First-principles data

| crystal | case | theory | remark | estimated final outward KE of escaped GaF3 following a recoil of 14.89 eV [eV] |
|---|---|---|---|---|
| a-InGaZnO4 with each replaced O exchanged for 2 F, 3.4 per nm², starting from the bare surface | recoil ejection of GaF from the surface, kick along the outward normal to the group GaF as a whole with ligands that it shared with its neighbours, which has 2 Ga-O, 2 Ga-F and 1 F-Zn bonds to the surface and whose Ga lies 1.52 Å below the highest atom, 1.16 nm² cell at 0 K | r2SCAN molecular dynamics | not checked against measurements; a learned potential made the glass | 0.06 |